DFT results

Crystal & Functional & Stark dipole [D] \\
\hline
C_B(1,1) C_N(0,0) C_N(1,0) O_N(0,-1) center in hBN under (+3, +3)% strain & r2SCAN Berry phase and orbital centroids & 0.643 \\